Simulation summary

| Formula | Symmetry | Case | Method | Remark | Change of the net moment by a vacancy [μB] |
|---|---|---|---|---|---|
| Ba3P6O6N8 | No. 147 | neutral vacancy on the Ba sublattice | DFT-r2SCAN | - | 0.00 |
| HfZrO4 | P21/c | neutral O vacancy | DFT-r2SCAN | - | 0.00 |
| Mg2Pt3Ga | No. 166 | neutral vacancy on the Pt sublattice | DFT-r2SCAN | - | 0.00 |
| LuWO4 | No. 13 | neutral vacancy on the O sublattice | r2SCANh | - | 0.00 |
| Zn2Mo3O8 | No. 186 | neutral vacancy on the Mo sublattice | DFT-r2SCAN | - | 0.00 |
| BiInS2 | No. 166 | neutral vacancy on the S sublattice | DFT-r2SCAN | - | 0.00 |
| Ga3AlN4 | No. 6 | neutral vacancy on the N sublattice | DFT-r2SCAN | - | 1 |
| LiYS2 | No. 166 | neutral vacancy on the Y sublattice | r2SCAN+rVV10 | - | 1 |
| TaNbC2 | No. 166 | neutral vacancy on the C sublattice | DFT-r2SCAN | - | 0.00 |
| ZnZr6N3 | No. 11 | neutral vacancy on the N sublattice | DFT-r2SCAN | - | 0.00 |
| CsYZnTe3 | Cmcm | neutral Zn vacancy | DFT-r2SCAN | - | 0.00 |
| LiPtIn | No. 187 | neutral vacancy on the Pt sublattice | DFT-r2SCAN | - | 0.00 |
| CsCuSe4 | P212121 | neutral Cu vacancy | DFT-r2SCAN | - | 0.97 |
| changchengite (BiIrS) | - | neutral vacancy on the Ir sublattice | DFT-r2SCAN | - | 0.00 |
| Li2ZrTeO6 | No. 146 | neutral vacancy on the O sublattice | DFT-HSE06 | - | 0.00 |
| Co3Pd | No. 194 | neutral vacancy on the Pd sublattice | DFT-r2SCAN | - | 0.20 |
| In4SnSe8 | No. 82 | neutral vacancy on the In sublattice | r2SCAN+rVV10 | - | 0.81 |
| Al8SbAs7 | No. 216 | neutral vacancy on the Al sublattice | DFT-r2SCAN | - | 0.00 |
| copper(I) sulfide | No. 96 | neutral vacancy on the Cu sublattice | DFT-r2SCAN | - | 0.00 |
| lithium praseodymium tungstate | No. 2 | neutral vacancy on the W sublattice | DFT-r2SCAN | 4f moments left out | 0.00 |
| K2SiN2 | Ibam | neutral N vacancy | DFT-r2SCAN | - | 1 |
| Li3W4O4(PO4)5 | No. 9 | neutral vacancy on the O sublattice | r2SCAN+U | - | 2 |
| Sc4GeS2 | Cmcm | neutral S vacancy | DFT-r2SCAN | - | 0.00 |
| AlZr3N2 | No. 194 | neutral vacancy on the Al sublattice | DFT-r2SCAN | - | 0.00 |